PBEsol run on V11Mo (Immm), under uniaxial strain of +0.75% in the [010] direction finished: cell volume per atom = 13.2 Å³/atom
PBEsol run on Ag6Co (R-3) finished: net magnetic moment μ = 0.24 μB/atom